| compound | space group | functional | result |
|---|---|---|---|
| AuGeTe | P1 | r²SCAN+rVV10 | DOS at the Fermi level (SOC included) 0.05 per eV per atom |
| Nb6SbTe | Pm-3 | r2SCAN meta-GGA | DOS at the Fermi level (SOC included) 0.41 per eV per atom |
| NaPdPu2S4 | Cmcm | r2SCAN meta-GGA | DOS at the Fermi level (SOC included) 0.75 per eV per atom |
| Sn5Ca | P6/mmm | r2SCAN meta-GGA | DOS at the Fermi level (SOC included) 0.44 per eV per atom |
| PdNiBaSb2 | I-4m2 | r2SCAN meta-GGA | DOS at the Fermi level (SOC included) 0.47 per eV per atom |
| Zn12Au6Rh | R-3m | r2SCAN meta-GGA | DOS at the Fermi level (SOC included) 0.19 per eV per atom |
| Pt2Ba4I | R-3m | r²SCAN+rVV10 | DOS at the Fermi level (SOC included) 0.47 per eV per atom |
| Cu3PtSr2Ge4 | P-4m2 | r2SCAN meta-GGA | DOS at the Fermi level (SOC included) 0.44 per eV per atom |
| PtSr2Ba2 | C2/m | r²SCAN+rVV10 | DOS at the Fermi level (SOC included) 0.59 per eV per atom |
| ZnAu2Sc2 | P4/mbm | r2SCAN meta-GGA | DOS at the Fermi level (SOC included) 0.82 per eV per atom |
| TlLa3C | Pm-3m | r2SCAN meta-GGA | DOS at the Fermi level (SOC included) 0.55 per eV per atom |
| IrRh2Ni5 | I4/mmm | r2SCAN meta-GGA | DOS at the Fermi level (SOC included) 1.18 per eV per atom; atomisation energy per atom including spin-orbit effects 4.94 eV per atom |
| Au2RuY5 | Pbam | r2SCAN meta-GGA | DOS at the Fermi level (SOC included) 0.73 per eV per atom |
| AuGa2Te4 | P-42m | r²SCAN+rVV10 | DOS at the Fermi level (SOC included) 0.42 per eV per atom |
| HfVPd14 | P4/mmm | r2SCAN meta-GGA | DOS at the Fermi level (SOC included) 0.98 per eV per atom |
| TaNb2In | P4/mmm | r2SCAN meta-GGA | DOS at the Fermi level (SOC included) 0.53 per eV per atom |
| InAuAg2Ca4 | R-3m | r2SCAN meta-GGA | DOS at the Fermi level (SOC included) 0.45 per eV per atom |
| Bi3Ca2 | Pnna | r²SCAN+rVV10 | DOS at the Fermi level (SOC included) 0.28 per eV per atom |
| GaAu6Sr2 | Fm-3m | r2SCAN meta-GGA | DOS at the Fermi level (SOC included) 0.29 per eV per atom |
| Y3CSb | P4/mbm | r2SCAN meta-GGA | DOS at the Fermi level (SOC included) 0.72 per eV per atom |
| Au5Cu3 | Cmmm | r2SCAN meta-GGA | DOS at the Fermi level (SOC included) 0.29 per eV per atom |
| Al2ZnHf6 | P-62m | r2SCAN meta-GGA | DOS at the Fermi level (SOC included) 0.78 per eV per atom; atomisation energy per atom including spin-orbit effects 5.24 eV per atom |
| InAuPd | I4mm | r2SCAN meta-GGA | DOS at the Fermi level (SOC included) 0.34 per eV per atom |
| La2NiPt6B | R-3m | r2SCAN meta-GGA | DOS at the Fermi level (SOC included) 0.39 per eV per atom; atomisation energy per atom including spin-orbit effects 5.76 eV per atom |
| SnIn2 | I4/mmm | r2SCAN meta-GGA | DOS at the Fermi level (SOC included) 0.47 per eV per atom |
| BaPd3Sb2 | C2/m | r2SCAN meta-GGA | DOS at the Fermi level (SOC included) 0.45 per eV per atom |
| ZnPd3La2Sb4 | P-4m2 | r2SCAN meta-GGA | DOS at the Fermi level (SOC included) 0.27 per eV per atom |
| Bi3PtTe | P21/m | r²SCAN+rVV10 | DOS at the Fermi level (SOC included) 0.33 per eV per atom |
| Bi6PtBa2 | P-3m1 | r²SCAN+rVV10 | DOS at the Fermi level (SOC included) 0.67 per eV per atom |
| Sn2Cu2Y | C2/m | r2SCAN meta-GGA | DOS at the Fermi level (SOC included) 0.23 per eV per atom |
| AlWV6 | Pm-3 | r2SCAN meta-GGA | DOS at the Fermi level (SOC included) 0.94 per eV per atom; atomisation energy per atom including spin-orbit effects 4.96 eV per atom |
| IrRhNbTi | I-4m2 | r2SCAN meta-GGA | DOS at the Fermi level (SOC included) 0.90 per eV per atom; atomisation energy per atom including spin-orbit effects 6.32 eV per atom |